Crystal & System & Functional & Remark & Result \\
\hline
Mg(0001)/N-terminated Ta2N(−12−11) stack & - & r2SCAN+rVV10 & - & work of separation 2.40 J/m²; metal–substrate work of adhesion Wa (not exceeding 2σ_metal) 1.33 J/m²; θc 0 deg; metal–substrate distance 1.22 Å \\
As_Si substitutional defect at the Si(110)-SiO2 interface, graded-interface model & 1.59×10¹⁴/cm² & DFT-HSE06 & another sort of site lies lower; a nearly equal site gives another shift; an idealized interface; this method failed its lab check & ΔE_seg (bulk Si → interface) 0.03 eV \\
W(110)/ZnGa2O4(001) stack & - & r2SCAN+rVV10 & - & metal–substrate distance 1.89 Å \\
Ni2B on Si(110) & - & DFT-r2SCAN & - & specific interface energy γi 0.46 J/m² \\